Simulation summary

## Mg2OsCu3 (R-3m), (20-25) surface
r2SCAN results
surface formation energy: 1.65 J m⁻²